r2SCAN+rVV10 gives Im-3m Mo(110) on Fm-3m Ar(110) (remark: this method failed a lab check: work of separation) a work per unit area to separate the interface into two free surfaces of 0.145 J m-2. r2SCAN+rVV10 gives Rh(111) on BaO-terminated cubic perovskite-structured BaTiO3(001) (remark: this method failed a lab check: a work of adhesion's change between two substrates) a reversible work per unit area to separate the interface into two free surfaces of 0.770 J m-2, an adhesion work (no more than twice the surface energy of the metal) of 0.771 J m-2 and a contact angle (CA) of 135 degrees. r2SCAN+rVV10 predicts that the LaPt2(111)/LaBi(100) interface has a work per unit area to separate the interface into two free surfaces of 1.71 J m-2, a shortest film–substrate distance of 2.72 Å and a work function of LaPt2 minus that of LaBi of -0.00636 eV. r2SCAN+rVV10 predicts that Fm-3m Cs2GeF6(111) on R-3m Sb2Te3(0001) has a work per unit area to separate the interface into two free surfaces of 0.171 J m-2, a shortest film–substrate distance of 3.50 Å and an interface dipole potential of -0.242 eV.